DFT results

Ag$_{2}$AlCuSe$_{4}$ [I$\bar{4}$], [001] axis strained uniaxially by +1.2% / r²SCAN / lattice constant a 5.799 angstrom / length of lattice vector c 11.31 angstrom / ρ$_{calc}$ 5.432 g cm⁻³ / mean nearest-neighbour distance 2.439 angstrom / shortest center-to-vertex distance in the Ag coordination polyhedron 2.598 angstrom / longest center-to-vertex distance in the Ag coordination polyhedron 2.603 angstrom
BaFeLaMg$_{2}$ [Imma], ordered C2/m structure / PET-OMat-S (machine-learned potential) / formation energy from the elements 0.14 eV/atom
GeNiTa [P$\bar{6}$2m] / r²SCAN (remark: doubtful: two programs disagree under PBEsol) / optical constant k at λ = 589 nm 2.564
BrHOSr [C2/m] / SevenNet-l3i5 (machine-learned potential) / incompressibility 26 GPa